First-principles data

According to PBE, SnGe6Pb (space group Pm) (+2% biaxial strain in the (100) plane) has a longest distance from Pb to its first shell of neighbours of 2.791 Å and a strain normal to the (100) plane of -0.902 %.

At the rev-vdW-DF2 level, PbBr2 (space group Pnma) (-2% uniaxial strain along [100]) shows a longest distance from Pb to its first shell of neighbours of 3.059 Å and a mean transverse strain of 0.422 %.

At the PBEsol level, PbGeSSe (space group Pmc2_1) shows a longest distance from Pb to its first shell of neighbours of 3.558 Å.

At the PBE level, LiLaPbP2 (space group Pmmm) shows a longest distance from Pb to its first shell of neighbours of 2.971 Å.

At the PBEsol level, Pb2ZrTiO6 (space group Pmm2) ((001) plane strained biaxially by +1.6%) shows a longest distance from Pb to its first shell of neighbours of 2.961 Å and a strain normal to the (001) plane of -2.020 %.

At the PBE level, PbSi2Ge3 (space group C222) shows a longest distance from Pb to its first shell of neighbours of 2.695 Å.

According to LDA, Cs2PbSnI6 (space group Pmc2_1) ((001) plane strained biaxially by -0.75%) has a longest distance from Pb to its first shell of neighbours of 3.301 Å and a strain normal to the (001) plane of 0.944 %.

At the PBEsol level, Pb3F5I (space group Cmc2_1) (pressure: 4.5 GPa) shows a longest distance from Pb to its first shell of neighbours of 2.938 Å and a change in volume of -8.201 %.